[r2SCAN+U+rVV10] C2FeO6 (P-3): exfoliation energy = 20.3 meV/Å^2, layer exfoliation energy (ΔE_exf) = 42 meV per atom, density of states D(E_F) of the free-standing layer = 0.20 per eV per atom, monolayer band overlap = 0.52 eV
[DFT (r2SCAN)] Al3RhY10(0001) (P63/mmc), Y-terminated, with 3 Y beneath and, on the other side, terminated by 3 Y, with Y3RhAl3 beneath: avg. surface energy γ_s = 1.25 J m-2, mean tensile surface stress τ (in-plane average) = 0.9 N/m